First-principles data

monoclinic AlPt2Mg (P21) was studied in WC, where its density of electronic states g(E) within roughly 0.2 eV on either side of the Fermi level equals 0.406 states/eV per atom.

The (001) facet of B20 RuGe (9.7 Å thick film) was studied in BLYP (remark: doubtful: it includes the strain energy of another functional's geometry), where its surface energy σ equals 0.85 J/m².

Within DFT-LDA, hexagonal Au10SrRb (P6/mmm) is found to have an enthalpy of formation of -0.31 eV atom⁻¹.

Cl substituting for O in beta-lutetium orthoborate (with 16.7% chlorine) was studied in mBJ, where its total magnetic moment per cell equals 1 Bohr magnetons and its maximum local spin moment equals 0.333 Bohr magnetons.

trigonal Zn3SnO4 (P3m1) was studied in DFT (PBEsol), where its atomic volume equals 13.2 Å3/atom.

A neutral O vacancy (next to 3 Mg and 1 Ti) in monoclinic ordered Mg2Zr0.5Ti0.5O4 (C2/m) (28-site supercell, all Δμ = 0 relative to the elemental phases) was studied in SevenNet-l3i5 (machine-learned potential), where its E_f equals 6.11 eV.

The (010) facet of orthorhombic PdPtSi2 (Pmc21) (6.1 Å thick film) was studied in DFT (PBEsol), where its density of electronic states g(E) within roughly 0.2 eV on either side of the Fermi level equals 0.504 states/eV per atom.

Within DFT (PBEsol), the (11-20) surface of Al2CO (P-6m2) (6.9 Å film) is found to have an electron affinity χ of 3.01 eV.